First-principles data

compound & method & adatom–surface-atom exchange energy [eV] \\
\hline
one adsorbed Mn atom on a (110)-oriented Cu substrate compressed by 1.5% along both in-plane directions & r²SCAN+rVV10 & -0.081 \\